Computed values

Formula  Symmetry  System  measured  Functional  Remark  Hole effective mass (harmonic mean over directions) [m_e]
Hf2O8TiZr  No. 3  +1.6% strain along the [001] axis, no transverse cell relaxation  -  DFT-PBE  doubtful  3.228
anatase TiO2  I41/amd  +1% biaxial strain in the (110) plane  unstrained TiO2 (anatase, I41/amd): hole mass = 0.8 m_e (298 K)  GFN1-xTB (tight binding)  doubtful  1.239
Tl2TeCl6  Fm-3m  +2% uniaxial strain along [001]  -  DFT-PBE  -  3.788
S4Se2Sn3  No. 156  -  -  SCAN  -  0.686